Calculated properties

Sc2S3 (space group C2/c) | HSE06+SOC | number density of carriers of each sign without doping at 900 K: 5.1e+14 per cm³
orthorhombic Cu3Si (space group No. 65) | r²SCAN | high-energy cut-off of the phonon spectrum: 39 meV
tetragonal Sr8P5F (space group No. 82), p-type transport | HSE06+SOC | maximum PF/τ at room temperature: 8.1 ×10¹⁰ W/(m K² s) | maximum PF/τ at 600 K: 18 ×10¹⁰ W/(m K² s) | maximum PF/τ at 900 K: 24 ×10¹⁰ W/(m K² s)
monoclinic GaAlS3 (space group No. 9), 600 K | r²SCAN | 50% thermal conductivity accumulation frequency: 46 cm⁻¹ | 90% thermal conductivity accumulation frequency: 103 cm⁻¹
hexagonal Ca5Ir3O12 (space group No. 189), 300 K | r²SCAN (remark: metallic, and in good metals electrons carry most of the heat; the lattice part leaves out scattering by electrons, so may be too high) | phonon thermal conductivity along the a axis: 5.2 W/m·K | lattice thermal conductivity κl in the b direction: 5.2 W/m·K | lattice thermal conductivity κl in the c direction: 24 W/m·K
orthorhombic MnInCrO4 (space group No. 74) | r2SCAN+U | average on-site force constant of Mn: 149 N/m | average on-site force constant of In: 306 N/m | average on-site force constant of Cr: 338 N/m | average on-site force constant of O: 200 N/m
monoclinic LuCu2O4 (space group No. 15), 300 K | r²SCAN | grain-interior phonon thermal conductivity parallel to a at 100 nm grain size: 7.0 W/m·K | single-grain lattice thermal conductivity κl (b axis, 100 nm grain): 7.7 W/m·K | lattice thermal conductivity along the c axis within a single 100 nm grain: 7.0 W/m·K
rhombohedral HfNb(PO4)3 (space group No. 161) | r²SCAN | maximum thickness-shear-mode (TSM) coupling coefficient k²: 0.2 % | thin-film piezo coefficient e31f (max.): 0.12 C m⁻² | energy harvesting figure of merit in the optimum orientation: 0.17 GPa